{"compound": "rhombohedral barium titanate", "system": "bismuth at the titanium position (Bi_Ti)", "method": "DD-RSH-CAM", "distance from the Bi atom to its nearest neighbour, O (charge +1) [Å]": 2.05, "displacement of the Bi atom from the lattice site (charge +1) [Å]": 0.17, "distance from the Bi atom to its nearest neighbour, O (charge -1) [Å]": 2.22, "displacement of the Bi atom from the lattice site (charge -1) [Å]": 0.12}